DFT results

Bi₂SnZn (R3m), V_Sn⁰ center, 28-atom cell, μ_i = μ_i(pure element)
functional: WC
remark: doubtful: it includes the strain energy of another functional's geometry
E_f: 1.70 eV

Al₂NiCo (Pmm2)
functional: GGA-PBE
DOS within ~0.2 eV of E_F: 0.620 states/eV per atom
average electron speed at the Fermi level: 3.127 10⁵ m/s

Sb₈Te₃Se₃ (C2/m)
functional: PET-OMAD-S+D3(BJ) (machine-learned potential)
formation energy: -0.12 eV/atom

Zn₃SSe₂ (P3m1), Cuᵢ⁰ center, 24-atom cell, μ_i = μ_i(pure element)
functional: PET-OMat-S+D3(BJ) (machine-learned potential)
E_f: 2.17 eV

tetragonal SiS₂ (110) surface, 5.7 Å thick
functional: PBE0@PBE
E_vac − E_CBM: 3.83 eV

body-centered cubic Nb (001) surface, 11.4 Å thick
functional: GGA-PBEsol
DOS within ~0.2 eV of E_F: 1.200 states/eV per atom

SnCdNa₂Se₄ (010) surface (C2/m), 6.0 Å thick
functional: PBE0@PBE
computed band gap E_g: 2.29 eV

Si3C2Ge (C2221)
functional: PET-OMAD-S (machine-learned potential)
G_VRH: 112.6 GPa
Hill-averaged Young's modulus: 269.6 GPa
isotropic Poisson ratio (VRH): 0.197
Vickers hardness predicted by an empirical model: 17.00 GPa
longitudinal wave velocity of the polycrystalline aggregate: 8.880 km/s
polycrystalline transverse sound velocity: 5.455 km/s

ZrSeTe (P3m1)
functional: r²SCAN
DOS within ~0.2 eV of E_F: 0.183 states/eV per atom
average electron speed at the Fermi level: 3.981 10⁵ m/s

Ag2Cr3Se6Te (P-62m)
functional: MACE-MPA-0 (machine-learned potential)
formation energy: -0.28 eV/atom

In3Ga2AlN6 (P3m1), Fe substituting for Ga (site 2 of 2), 1 in 6
functional: DFT-LDA
remark: doubtful: the moment doesn't fit the electron count, so bands are partly filled on this k-mesh
total spin moment per cell: 4.896 Bohr magnetons
largest atomic spin magnetic moment: 3.651 Bohr magnetons

WTa (010) surface (Cmmm), 18.5 Å thick
functional: GGA-PBE
DOS within ~0.2 eV of E_F: 0.816 states/eV per atom

WRhO₂S₂ (Cmmm)
functional: GGA-PBEsol
formation energy: -0.89 eV/atom

Ni₂CoSi₆ (C2/m), Si_Co⁰ center, 36-atom cell, μ_i = μ_i(pure element)
functional: GGA-PBEsol
E_f: 4.05 eV

AuPd (112̄0) surface (R3̄m), 9.8 Å thick
functional: rSCAN
remark: doubtful
DOS within ~0.2 eV of E_F: 0.688 states/eV per atom

GaS (P6₃mc)
functional: PBE+D3(BJ)
computed min. direct gap: 1.627 eV
observed: GaS (P63/mmc): smallest direct gap = 2.8 eV (298 K, approximate one-photon absorption edge)